{"formula": "α-cristobalite SiO2(101) with 4.9 single silanols per nm²", "case": "Y atom (in Cl3H2HfO2Y; bonded to 2 O, and to 4 O of the surface) of the adsorbed product of the step Y-O-H* + HfCl4 → Y-O-HfCl3* + HCl (earlier: YCp3 binds at O-H and loses Cp as CpH, then H2O replaces the grafted group's Cp with OH, releasing CpH (twice)), coverage 0.61 per nm²", "xc": "r2SCAN ΔSCF on r2SCAN+rVV10 geometries", "remark": "not checked against measurements; one OH had gained or lost an atom beforehand, which the equation doesn't show; the product may have lower forms; less sure for a transition metal in a compound", "core-level Y 3d5/2 binding-energy shift (relative to Y bonded to 15 C in gaseous YCp3) [eV]": 0.84, "initial-state part of the Y 3d5/2 shift (relative to Y bonded to 15 C in gaseous YCp3) [eV]": 0.41, "final-state (screening) part of the Y 3d5/2 shift (relative to Y bonded to 15 C in gaseous YCp3) [eV]": 0.43}